Ta2NbP, (010) film, about 14 Å thick (on the ordered crystal's own axes), with V for the outermost Nb by PBEsol => electronic density of states near the Fermi level (within about 0.2 eV) 0.768 states/eV per atom
MgHfSb (P4/nmm) by PET-MAD-S 1.6 (machine-learned potential) => volume 22.7 Å^3/atom
In3AlN3P (P3m1), neutral N interstitial, 32-atom cell, from the pure elements by PBEsol => formation enthalpy 0.72 eV
CuAg$_{5}$As$_{2}$S$_{8}$ (C2) by r²SCAN => volume 21.8 Å^3/atom